Computed values

CdIn2Te4 in P1 / PBE / total energy with respect to the I-4-ordered phase: 11.09 meV per atom
Hg2GeSe4 in Fmm2 / r2SCAN (remark: doubtful: it includes the strain energy of another functional's geometry) / total energy with respect to the I-4-ordered phase: 6.490 meV per atom